MACE-MPA-0 (machine-learned potential) run on YTeS (Cm, #8) (remark: without LO-TO splitting) finished: top zone-centre optical mode = 287 cm^-1